Calculated properties

| Formula | Theory | Remark | Result |
|---|---|---|---|
| P-3m1 Ta2C(01-11) on R-3m CuAlO2(01-12) | r²SCAN+rVV10 | this method failed a lab check: work of separation | work of separation 1.85 J/m² |
| CsCl-type TiRe(110)/tetragonal CuAl2(110) stack | r²SCAN+rVV10 | - | work of separation 4.17 J/m²; shortest distance across 2.57 Å; contact potential 0.30 eV |
| rhombohedral Pd20Te7(11-20)/monoclinic Ta2O5(110) stack | r²SCAN+rVV10 | this method failed a lab check: work of separation | work of separation 0.89 J/m² |
| cubic SrPd2(111)/hexagonal MgB2(0001) stack | r²SCAN+rVV10 | - | work of separation 2.59 J/m²; shortest distance across 2.06 Å; contact potential -2.78 eV |
| CoAl(110) bonded to orthorhombic perovskite-structured NaTaO3(001) | r²SCAN+rVV10 | - | spacing 1.35 Å |
| interface between HfSi and CdTe(001) | r2SCAN | - | interface energy 0.68 J/m² |
| a-Al2O3 with a NiTa overlayer | r2SCAN | a learned potential made the glass | work function of the parted electrode 4.131 eV; unrelaxed work of separation 2.330 J/m² |
| IrO2(110) contact to ML WSe2 | r²SCAN+rVV10 | - | unrelaxed work of separation 0.478 J/m²; spacing 2.331 Å; work function of the contact 6.133 eV; change of vacuum level on adding the sheet -0.854 eV |
| Al0.5625Ga0.4375N/Al0.3125Ga0.6875N, pseudomorphic on AlN(0001) | HSE06 + spin-orbit coupling | - | electron barrier from the first layer into the second -0.339 eV; theoretical first layer's gap 4.539 eV; theoretical second layer's gap 3.965 eV |
| Cd0.625Mg0.375S0.8125Te0.1875/Hg0.0625Zn0.9375Se0.375Te0.625, pseudomorphic on InP(110) | HSE06 + spin-orbit coupling | - | electron barrier from the first layer into the second 0.446 eV; hole barrier from the first layer into the second -0.953 eV; theoretical first layer's gap 2.164 eV; theoretical second layer's gap 1.657 eV |
| TiAl(101) bonded to TiSi-terminated Mn5Si3-structured Ti5Si3(10−11) | r²SCAN+rVV10 | - | work of separation 3.13 J/m²; work of adhesion (at most twice the metal's surface energy) 3.13 J/m²; contact angle 58 degrees; spacing 1.80 Å |
| rhombohedral Ga2O3(01-12)/M'-type GdTaO4(001) stack | r²SCAN+rVV10 | - | work of separation 2.62 J/m²; shortest distance across 1.83 Å; interface dipole -0.97 eV |
| PtTe2 contact to ML PtSe2 | r²SCAN+rVV10 with HSE06 band edges | this method failed a lab check: a barrier's change between two contacts, against spectra | electron barrier 0.531 eV; hole barrier 1.21 eV |
| interface between MgLa and Ge(110) | r2SCAN | - | interface energy -1.75 J/m² |
| Fd-3m ZnRh2O4(110) on F-43m CdSe(110) | r²SCAN+rVV10 | - | work of separation 1.87 J/m²; shortest distance across 2.15 Å; interface dipole -0.06 eV |
| tetragonal MoSi2(001)/hexagonal AuSn(10-11) stack | r²SCAN+rVV10 | - | work of separation 2.21 J/m²; shortest distance across 2.59 Å; contact potential 0.00 eV |